Calculated properties

Within hybrid DFT (HSE06), a Ru$_{Si}$ center in 4H-SiC (in its lowest form at each charge) (remark: not checked against measurements) is found to have a lowest eigenvalue of the elastic dipole tensor in charge state +1, with the Fermi level at the VBM (positive for lattice expansion) of 3.4 eV, a middle eigenvalue of the elastic dipole tensor, charge state +1, E$_{F}$ at the valence band maximum (positive for lattice expansion) of 7.0 eV and a highest principal component of the elastic dipole tensor, P$_{max}$ (charge state +1, Fermi level at the valence band maximum, positive for expansion of the host) of 8.4 eV.
S substituting for Ru at the Σ5 (210)[001] symmetric tilt grain boundary in RuAl with the CsCl structure (one solute atom per 1.19 nm²) was studied in DFT (r2SCAN) (remark: not checked against measurements; the host has moments that may be an artifact), where its effect of solute on work of separation, per solute atom, Rice-Wang (positive = cohesion-enhancing, negative = embrittling), ground-state solute site on either fracture surface equals -1.37 eV, its Δ(2γ_int), solute at its most stable site on either fracture surface equals -0.18 J m-2 and its E(solute at its most stable site on either fracture surface) − E(solute substituted in bulk RuAl) equals -3.46 eV.
Within B3LYP-D4/C-PCM, the first transition state in the aqueous cleavage of the Si-O bond of Si(OSiH3)F2-OSiH3 (a cluster model of SiO2) by two HF (3 further explicit waters, etchant at 1 mol/L, its parts already together, associative path; at this point: Si-F forms) is found to have a d(Si–O) for the bond to the leaving group of 1.615 angstrom, a magnitude of the unstable-mode frequency of 149 cm^-1, a forming Si–F bond distance of 2.220 angstrom and an angle of the bond being formed to the leaving-group bond of 82 °.
Boron-vacancy-assisted migration of boron-site indium in BN in F$\bar{4}$3m (path: the lowest for long-range travel, charge -3) was studied in DFT (r2SCAN) (remark: a rival form or path lies close; it may have changed its form; not checked against measurements), where its migration energy at -2% biaxial strain in the (001) plane for the most favorable orientation equals 3.447 eV.
cyclo[CH2CH2CH2CH2CH2CH2] adsorbed on Si-terminated TiSi(210) (axes b < c < a) was studied in rev-vdW-DF2, where its C–C bond length in the adsorbate equals 1.53 angstrom.
the gas-phase dissociative ionization e⁻ + GeH2(PMe3) → GeH2 + PMe3⁺ + 2 e⁻ was studied in PBE0-D3(BJ)//ωB97X-D3(BJ) (remark: not checked against measurements), where its thermodynamic threshold energy at 0 K equals 9.20 eV.
Within r²SCAN on r²SCAN+rVV10 geometries, an O atom (bonded to C, and to Hf of the surface) of intact adsorbed tBuCOOH on amorphous HfO$_{2}$ surface with OH at an areal density of 6.7 nm⁻² (coverage 0.84 per nm²) (remark: one small patch, and a learned potential made the glass; at best metastable, as a reacted form is lower) is found to have a ground-state QTAIM charge of O of -1.26 e, a QTAIM charge of O in the presence of the core hole, including the hole's charge of -0.73 e and a number of electrons gained by the adsorbate on core-hole formation from Bader analysis, which overestimates the charge transfer of 0.14.
Within rev-vdW-DF2//r²SCAN+rVV10, MoO2Cl2 adsorbed on a full inhibitor layer of trichloro(propyl)silane (bound by Si(nPr)Cl3 + H* → SiC3H7Cl2* + HCl; 2.6 per nm²), less one molecule per cell, on amorphous Si$_{3}$N$_{4}$ with 4.3×10¹⁴ cm⁻² NH$_{2}$ and 4.3×10¹⁴ cm⁻² NH (1.16 nm² cell) (remark: not checked against measurements; one patch of a glass that a learned potential made; the slab has a lower form) is found to have a molecular E$_{ads}$, negative for exothermic adsorption of -0.48 eV.